Calculated properties

## ThTi2O6 [C2/c]
r2SCAN results
compression modulus: 175 GPa